ferroelectric LiTaO3 [R3c], interstitial F
functional: HSE06
remark: this charge state isn't settled
distance from the F atom to its nearest neighbour, Li (charge +5): 1.98 Å